DFT results

| Crystal | Space group | Case | Functional | Average DOS within approximately ±0.2 eV of the Fermi level [states/eV per atom] |
|---|---|---|---|---|
| LaRhSi | P213 | (001) surface, 12.7 Å film | r2SCAN+D3(BJ)+SOC | 0.554 |